Within LAK, CaAl3Zn (I4mm) (remark: doubtful: it includes the strain energy of another functional's geometry) is found to have a formation energy of -0.27 eV/atom.
Within LDA, P2 Y1 (P6/mmm) is found to have a lowest Γ-point phonon frequency excluding acoustic modes (imaginary reported as negative) of 116.3 cm-1.
Ir2 Ti1 Zn1 (P4/mmm) was studied in PET-OMAD-S (machine-learned potential) (remark: without LO-TO splitting), where its highest optical phonon frequency at Γ equals 233 cm-1.
Within r²SCAN, Si3 Sn1 (P-3m1) (on the lattice of GeSi3) (remark: without LO-TO splitting) is found to have a highest optical phonon frequency at Γ of 543 cm-1.
Al2 Li1 Ti3 (Cmmm) was studied in r²SCAN, where its formation energy equals -0.16 eV/atom.
Within HSE, N2 O1 Sr3 Zn1 (P4/mmm) (on the lattice of Ba3ZnN2O) is found to have a computed energy band gap of 1.34 eV.
Within TPSSh, K2PbHfTe4 (P2/m) is found to have a volume per atom of 35.5 Å³/atom.
Within PET-OMAD-S (machine-learned potential), B1 Ga1 In2 P1 Sb3 (Pmm2) is found to have a volume per atom of 26.0 Å³/atom.